DFT results

| Compound | Space group | System | Theory | Remark | Isotropic HFCC of gold-197 [MHz] | Axial hyperfine constant b of the ¹⁹⁷Au nucleus (where A∥ = a + 2b) [MHz] |
|---|---|---|---|---|---|---|
| diamond cubic Si | Fd-3m | Au on Si's site next to interstitial vanadium (V, which isn't a vacancy), charge +1, spin 1/2, about C2v symmetry, nucleus: Au with 4 Si at 2.40 to 2.46 Å and 1 V at 2.75 Å, part of the defect, 2.75 Å from the atom with the most spin | PBEsol on HSE06 geometries | transition-metal guests' couplings missed their lab check; the ground state is unsure; may be spin-contaminated; rough, as it's sensitive to the k-mesh; the orbital term is left out, and may be large | 1.87 | -7.18 |